According to r2SCAN+SOC + Boltzmann transport with a constant relaxation time, D022 TaNi3 [I4/mmm] (r2SCAN structure) (remark: the same calculation in r2SCAN missed its lab check on Hall coefficients for a constant mean free path) has an ordinary RH at 295 K (H ∥ a, low-field limit, negative if electron-like) of 1.47 ×10⁻¹⁰ m³/C, a low-field ordinary Hall coefficient RH at 295 K for B ∥ c of 3.20 ×10⁻¹⁰ m³/C and a direction-averaged initial slope dρ_H/dB of the ordinary Hall resistivity at 295 K (negative if electron-like) of 2.04 ×10⁻¹⁰ m³/C.